Simulation summary

(110)-oriented Nb5Pd4As4 surface (space group I4/m, tetragonal), 22.2 Å slab
functional: r2SCAN
mean nearest-neighbour distance: 2.517 Å
vertical distance between the film's topmost and bottommost nuclei: 21.73 Å
separation of the closest pair of atoms: 2.375 Å

Y5Pd4In (space group P4/mmm, tetragonal), Y-site Ca (CaY) (14-fold site), 1 in every 20 substituted
functional: PBEsol
remark: doubtful
substitution energy: 0.23 eV

weberite Na2NiFeF7, neutral vacancy on the Fe sublattice (VFe), vs. pure elements, 44 atoms/cell
functional: PBEsol
remark: not the ground state; doubtful
defect formation energy: 5.76 eV

(110)-oriented Ta5Mo3 surface (space group P4/mmm, tetragonal), 9.1 Å slab
functional: EAM (force field)
surface energy γ: 2.09 J m-2

Sn3S4Se2 (space group C2/m, monoclinic)
functional: r2SCAN+D3(BJ)
hole eff. mass (directional harmonic avg.): 0.643 m_e

Ta2Ru2GaAl (space group Amm2)
functional: optB88-vdW
DOS within ~0.4 eV of EF: 0.621 states/eV per atom

Ca3SnPb2Hg3O6Cl6 (space group Cm, monoclinic)
functional: PBEsol
electron effective mass m*: 0.69 m_e

NbMoSe4 (space group R3m), neutral Nb interstitial, 24-atom cell, from the pure elements
functional: r2SCAN+D3(BJ)
defect formation energy: 0.34 eV

MgHf4Zn5 (space group P4/mmm), (110) surface, 6.9 Å film
functional: HSE06
electron work function: 4.18 eV

Cd3In2GeO8 (space group P1, triclinic), Cd-site Ga (GaCd) (site 1 of 3), 1 in every 6 substituted
functional: PBEsol
a: 3.379 Å
cell length b: 6.195 Å
cell length c: 9.119 Å
average nearest-neighbor distance at the 4-coordinate dopant site: 1.892 Å
volumetric strain based on volume per atom: -1.312 %

LaBiTe (space group Pnma), Zr substituting for La, 1 in 8
functional: PET-OMat-S (machine-learned potential)
substitution energy: 2.54 eV

Cs2CdI4 (space group P21/m, monoclinic), Cd-site Ga (GaCd), 1 in every 4 substituted
functional: r2SCAN
total magnetization of the cell: 1 μB
max. atomic spin moment ms: 0.292 μB

(100)-oriented YTi2Ga2 surface (space group I4/mmm, tetragonal), 6.0 Å slab
functional: HISS
remark: doubtful: the cells may be in different spin or electronic states, so their differences needn't come from the stated change
DOS within ~0.2 eV of EF: 0.453 states/eV per atom
spin polarization near the Fermi level: -20.22 %

(010)-oriented InAlS2 surface (space group Ima2, orthorhombic), 4.5 Å slab
functional: HSE06+BSE
ground-state direct-exciton binding energy: 1.099 eV
lowest optically allowed excitonic transition energy: 1.863 eV

SnTeS4, Sn-site Bi (BiSn) in a sheet, 1 in every 12 substituted
functional: PBEsol
remark: doubtful
total magnetization of the cell: 0.957 μB

Hf3CuZn8 (space group Cm), neutral Zn vacancy (site 1 of 4), 36-atom cell
functional: AM05
DOS within ~0.4 eV of EF: 0.602 states/eV per atom

Na4Al2Sc2Te5Se3 (space group Cm, monoclinic)
functional: HSE06
hole eff. mass (directional harmonic avg.): 0.373 m_e
enthalpy of mixing ΔH_mix from the P2/m end members Na2AlScTe4 and Na2AlScSe4: 20.51 meV atom⁻¹

CoPt3 (space group Pm-3m)
functional: vdW-DF-cx+SOC
DOS within ~0.2 eV of EF: 1.463 states/eV per atom
max. atomic spin moment ms: 1.877 μB
maximum absolute m_orb over all atomic sites: 0.065 μB
observed: ordered moment 1.64 μB (Cu3Au type, for Co, atomically ordered)

BaCrSn2F8 (space group P-1, triclinic), Sn-site In (InSn), 1 in every 6 substituted
functional: r2SCAN+rVV10
a: 4.203 Å
cell length b: 6.243 Å
cell length c: 7.120 Å
average nearest-neighbor distance at the 6-coordinate dopant site: 2.380 Å
volumetric strain based on volume per atom: -1.385 %

CaY2Cu6 (space group P6/mmm, hexagonal), neutral vacancy on the Cu sublattice (VCu), 27-atom supercell
functional: PBEsol
DOS within ~0.4 eV of EF: 0.578 states/eV per atom

B3 ZnO, Zn-site Ni (NiZn), 1 in every 27 substituted
functional: PBEsol+U
total magnetization of the cell: 2.074 μB
max. atomic spin moment ms: 1.734 μB

RaBiO2I (space group Cmcm, orthorhombic), I-site Te (TeI), 1 in every 8 substituted
functional: r2SCAN
remark: doubtful: two programs disagree under PBEsol
max. atomic spin moment ms: 0.721 μB

BiIn2SbTe6 (space group Pm)
functional: rVV10
DOS within ~0.2 eV of EF: 0.141 states/eV per atom

(110)-oriented Ti3MoCu2 surface (space group P4/mmm, tetragonal), 6.7 Å slab
functional: r2SCAN
mean nearest-neighbour distance: 2.582 Å
vertical distance between the film's topmost and bottommost nuclei: 4.419 Å
separation of the closest pair of atoms: 2.526 Å